r²SCAN gives Cu2Sn3 (space group P63/mmc) a shear modulus G of 26.5 GPa, a Young's modulus of 71.4 GPa, a negative ratio of transverse to axial strain of 0.35, a mass per unit volume of 7.77 g cm⁻³, a hydrostatic bulk modulus of 78.2 GPa and a universal anisotropy index A^U of 0.20.

r²SCAN predicts that LaAuAsF (space group P4/nmm) has a reflectivity at 450 nm of 54 %, a reflectivity at 550 nm of 46 %, a reflectivity at 633 nm of 46 % and a reflectivity at 650 nm of 45 %.

r²SCAN predicts that the 99Ru Mössbauer spectrum of TaMnRuSn (space group F-43m) has a Ru isomer shift relative to Ru metal of -0.36 mm/s and a quadrupole coupling eQV_zz at the Ru site of 0.00 mm/s.

r2SCAN+rVV10 predicts that PaOICl (space group R3m) has a volume of 24.2 Å³ per atom.

r2SCAN+U gives Li2CoRh2O6 (space group C2/m) a magnitude of the Co quadrupole coupling constant of 30.2 MHz, a highest zero-field quadrupole resonance frequency of the Co nuclei of 6.46 MHz, an electric field gradient Vzz at Rh of -8.61 ×10²¹ V/m² and a quadrupole asymmetry parameter for rhodium of 0.07.

r²SCAN predicts that Co2Rh3 (space group C2/m) has a reflectivity at 450 nm of 68 %, a reflectivity at 550 nm of 73 %, a reflectivity at 633 nm of 75 % and a reflectivity at 650 nm of 75 %.

r²SCAN predicts that WNi4Ir (space group F-43m) has an imaginary part of the interband dielectric function at 3 eV of 19 and an imaginary part of the interband dielectric function at 5 eV of 7.4.

r2SCAN+rVV10 gives SbTeAt (space group C2/m) a density of states effective mass for electrons of 0.44 m_0, an effective conduction band density of states (300 K) of 7.3e+18 per cm³, a gap to the next-higher conduction band of 0.84 eV, a valence-band hole effective mass of 0.58 m_0, a hole DOS mass mdh of 1.9 m_0 and an effective density of states in the valence band at 300 K of 6.4e+19 per cm³.

r²SCAN gives MgAg2Ga3 (space group Cmmm) a Drude plasma energy ħΩ_p of 7.99 eV, a r.m.s. Fermi speed of 11.5 ×10⁵ m/s, a bulk resistivity × electron mean free path of 9.23 ×10⁻¹⁶ Ω m², a plasma frequency along the direction where it is lowest of 7.69 eV, a plasma frequency along the direction where it is highest of 8.57 eV and a best-axis ρλ of 8.33 ×10⁻¹⁶ Ω m².

r²SCAN predicts that YRh4In6 (space group I-42m) has a DOS at EF of 0.54 per eV per atom.

r2SCAN+U predicts that LaTiF6 (space group Immm) has a volume of 20.1 Å³ per atom.

r²SCAN gives CaYAuZn (space group F-43m) an average Bader charge of Ca of 1.34 e, an average Bader charge of Y of 1.61 e, an average Bader charge of Au of -1.91 e and an average Bader charge of Zn of -1.04 e.

r²SCAN gives Sr2Ir3PdGe4 (space group P-4m2) an average Bader charge of Sr of 1.41 e, an average Bader charge of Ir of -1.12 e, an average Bader charge of Pd of -0.46 e and an average Bader charge of Ge of 0.25 e.

r2SCAN+U shifted to the HSE06 gap predicts that Tl3Co2PaO6 (space group C2/m) has a principal refractive index at 589 nm (axis nearly normal to the ab plane) of 2.99, a n (E ∥ b, λ = 589 nm) of 3.55 and a 589 nm refractive index along an indicatrix axis inclined at 3° to a of 3.62.

r²SCAN gives RbBe2(BO3)F2 (space group R-3c) a single-crystal elastic constant C11 of 225 GPa, a single-crystal elastic constant C12 of 62.4 GPa, a single-crystal elastic constant C13 of 22.5 GPa, a single-crystal elastic constant C33 of 35.1 GPa, a single-crystal elastic constant C44 of 21.8 GPa and a single-crystal elastic constant C14 of -9.3 GPa.

r²SCAN predicts that ZrNiPtZn (space group I-4m2) has a DOS at EF with SOC of 0.36 per eV per atom and a spin-orbit-corrected cohesive energy E_coh of 4.85 eV per atom.